{"compound": "non-crystalline 62.3HfO2-16.9Y2O3-13Al2O3-7.8ZrO2 (mol%)", "method": "r2SCAN+rVV10", "remark": "a learned potential made the glass; this method failed its lab check; its conductivities tend to be low", "Allen-Feldman thermal conductivity at 100 K [W/mK]": 0.411, "Allen-Feldman thermal conductivity at 150 K [W/mK]": 0.581, "Allen-Feldman thermal conductivity at 200 K [W/mK]": 0.709, "Allen-Feldman thermal conductivity at 250 K [W/mK]": 0.802, "Allen-Feldman thermal conductivity at 400 K [W/mK]": 0.952, "Allen-Feldman thermal conductivity at 500 K [W/mK]": 0.999}
{"compound": "non-crystalline 62.8SiO2-13.4B2O3-20.9CaO-2.9Al2O3 (mol%)", "method": "r2SCAN+rVV10", "remark": "a learned potential made the glass; this method failed its lab check; its conductivities tend to be low", "Allen-Feldman thermal conductivity at 100 K [W/mK]": 0.395, "Allen-Feldman thermal conductivity at 150 K [W/mK]": 0.539, "Allen-Feldman thermal conductivity at 200 K [W/mK]": 0.639, "Allen-Feldman thermal conductivity at 250 K [W/mK]": 0.711, "Allen-Feldman thermal conductivity at 400 K [W/mK]": 0.839, "Allen-Feldman thermal conductivity at 500 K [W/mK]": 0.885}